With harmonic transition-state theory on rev-vdW-DF2, we obtain for the reaction Cu(P(CH3)3)(Cp)* → Cu(cyclo[CCHCHCHCH])(P(CH3)3)* + H* on Al-terminated θ-CuAl2(001) precovered with 2.7 CH3CH(CH2)CH3 per nm² (surface cell area 1.83 nm²) (remark: this method missed its lab check on clean surfaces' barriers; the surface itself rearranges; a bond is so stretched that an adsorbate may be little more than its pieces; the layer rearranges into a higher form than its reference, and a lower one may exist; the barrier may be far too high, as the path may not begin at the reactant's lowest pose; the search may have missed a lower arrangement of the layer; may be too fast, as any rise to the separated fragments isn't counted) a log10 of the forward rate constant in s⁻¹ (200 °C) of 6.0, a log10 of the forward rate constant in s⁻¹ (300 °C) of 7.6 and a log10 of the forward rate constant in s⁻¹ (400 °C) of 8.7. With harmonic transition-state theory on RPBE//rev-vdW-DF2, we obtain for the reaction RuCl3* → RuCl2* + Cl* on Al/Ru-terminated RuAl(110) a log10 of the forward rate constant in s⁻¹ (200 °C) of 12.2, a log10 of the forward rate constant in s⁻¹ (300 °C) of 12.3, a log10 of the forward rate constant in s⁻¹ (400 °C) of 12.3 and a log10 of the backward rate constant in s⁻¹ (300 °C, per site at unit coverages) of 6.9. Calculations on the reaction AlH(CH3)2* → AlH(CH3)* + CH3* on Al-terminated γ-TiAl(110) precovered with 4.4 N(CH3)2 per nm² (surface cell area 1.37 nm²) with harmonic transition-state theory on RPBE//rev-vdW-DF2 (remark: the layer rearranges into a higher form than its reference, and a lower one may exist; an adsorbed state may be short-lived; only an estimate, as no saddle converged; further bonds break past the saddle; the reactant is unbound in this method, so this means little) yield a log10 of the forward rate constant in s⁻¹ (200 °C) of 6.4, a log10 of the forward rate constant in s⁻¹ (300 °C) of 7.4 and a log10 of the forward rate constant in s⁻¹ (400 °C) of 8.1. With harmonic transition-state theory on RPBE//rev-vdW-DF2, we obtain for NH* dissociation into H* and N* on Ir(211) with 9.1 preadsorbed NH per nm² (surface cell area 1.09 nm²) (remark: the barrier may be too high, as the path starts above the reactants' lowest state; the layer rearranges into a higher form than its reference, and a lower one may exist) a log10 of the forward rate constant in s⁻¹ (200 °C) of 1.3, a log10 of the forward rate constant in s⁻¹ (300 °C) of 3.5 and a log10 of the forward rate constant in s⁻¹ (400 °C) of 5.0. Calculations on the reaction RhCp(CO)2* → Rh(cyclo[CCHCHCHCH])(CO)2* + H* on Rh(211) precovered with 1.7 (Cp) per nm² (surface cell area 1.78 nm²) with harmonic transition-state theory on rev-vdW-DF2 (remark: this method missed its lab check on clean surfaces' barriers; the layer rearranges into a higher form than its reference, and a lower one may exist; an adsorbate's ring lies on the surface, and has nearly left its metal; the search may have missed a lower arrangement of the layer; the barrier may be too low, as DFT didn't follow the whole path; DFT didn't follow the whole path; the saddle is mainly another motion than the bond's breaking; may be too fast, as any rise to the separated fragments isn't counted) yield a log10 of the forward rate constant in s⁻¹ (200 °C) of 7.5, a log10 of the forward rate constant in s⁻¹ (300 °C) of 8.6 and a log10 of the forward rate constant in s⁻¹ (400 °C) of 9.3. With harmonic transition-state theory on RPBE//rev-vdW-DF2, we obtain for the reaction Ti(CH3)2Cp2* → Ti(CH2)(CH3)Cp2* + H* on Si-terminated C54-TiSi2(111) precovered with 5.5 I per nm² (surface cell area 1.82 nm²) (remark: the surface itself rearranges; the layer rearranges into a higher form than its reference, and a lower one may exist; may be too fast, as any rise to the separated fragments isn't counted; the reactant is unbound in this method, so this means little) a log10 of the forward rate constant in s⁻¹ (200 °C) of -11.9, a log10 of the forward rate constant in s⁻¹ (300 °C) of -7.8 and a log10 of the forward rate constant in s⁻¹ (400 °C) of -4.9. Calculations on the reaction RuCl2(CO)3* → RuCl2(CO)2* + CO* on Ru/Si-terminated CsCl-type RuSi(110) precovered with 4.1 I per nm² (surface cell area 0.97 nm²) with harmonic transition-state theory on RPBE//rev-vdW-DF2 (remark: may be too fast, as any rise to the separated fragments isn't counted) yield a log10 of the forward rate constant in s⁻¹ (200 °C) of -19.4, a log10 of the forward rate constant in s⁻¹ (300 °C) of -14.2, a log10 of the forward rate constant in s⁻¹ (400 °C) of -10.5 and a log10 of the reaction probability per collision from the gas (300 °C, if the layer doesn't block it) of -30.2. With harmonic transition-state theory on rev-vdW-DF2, we obtain for the reaction MoHCp(CO)3* → MoH(cyclo[CCHCHCHCH])(CO)3* + H* on Mo(110) precovered with 11.4 O per nm² (surface cell area 1.75 nm²) (remark: this method missed its lab check on clean surfaces' barriers; a bond is so stretched that an adsorbate may be little more than its pieces; it may split as it lands; the layer has a lower arrangement that the search missed; the barrier may be far too high, as the path may not begin at the reactant's lowest pose; may be too fast, as any rise to the separated fragments isn't counted) a log10 of the forward rate constant in s⁻¹ (200 °C) of -10.9, a log10 of the forward rate constant in s⁻¹ (300 °C) of -6.8 and a log10 of the forward rate constant in s⁻¹ (400 °C) of -3.9. With harmonic transition-state theory on optB88-vdW//rev-vdW-DF2, we obtain for the reaction Ru(C2H5)Cp(CO)2* → Ru(C2H5)Cp(CO)* + CO* on Ru(0001) precovered with 10.1 O per nm² (surface cell area 1.59 nm²) (remark: the same calculation in rev-vdW-DF2 missed its lab check on clean surfaces' barriers; may be too fast, as any rise to the separated fragments isn't counted) a log10 of the forward rate constant in s⁻¹ (200 °C) of 11.5, a log10 of the forward rate constant in s⁻¹ (300 °C) of 11.7 and a log10 of the forward rate constant in s⁻¹ (400 °C) of 11.8. With harmonic transition-state theory on RPBE//rev-vdW-DF2, we obtain for the reaction CN* → C* + N* on Al/Co-terminated CoAl(110) precovered with 3.3 I per nm² (surface cell area 0.91 nm²) a log10 of the forward rate constant in s⁻¹ (200 °C) of -15.2, a log10 of the forward rate constant in s⁻¹ (300 °C) of -10.4, a log10 of the forward rate constant in s⁻¹ (400 °C) of -7.0 and a log10 of the backward rate constant in s⁻¹ (300 °C, per site at unit coverages) of -3.5. With harmonic transition-state theory on optB88-vdW//rev-vdW-DF2, we obtain for *CH<sub>2</sub>CCHC(CH<sub>2</sub>)O → *CH<sub>2</sub>C(O)CHCCH + *H on NiAl(100) (Al-terminated) (remark: the same calculation in rev-vdW-DF2 missed its lab check on barriers) a log10 of the forward rate constant in s⁻¹ (200 °C) of 7.7, a log10 of the forward rate constant in s⁻¹ (300 °C) of 8.6, a log10 of the forward rate constant in s⁻¹ (400 °C) of 9.2 and a log10 of the backward rate constant in s⁻¹ (300 °C, per site at unit coverages) of 4.2. With harmonic transition-state theory on rev-vdW-DF2, we obtain for the reaction CH<sub>2</sub>C* → CHC* + H* on Al-terminated D023-ZrAl<sub>3</sub>(110) (remark: this method missed its lab check on barriers) a log10 of the forward rate constant in s⁻¹ (200 °C) of 2.0, a log10 of the forward rate constant in s⁻¹ (300 °C) of 3.9, a log10 of the forward rate constant in s⁻¹ (400 °C) of 5.4 and a log10 of the backward rate constant in s⁻¹ (300 °C, per site at unit coverages) of 7.6.